With r²SCAN, we obtain for Mn diffusion along the Σ9 (114)[1-10] symmetric tilt grain boundary in fcc Cu (remark: this method missed its lab check) a solute segregation energy from the preferred site in bulk copper (negative for binding) of -0.29 eV.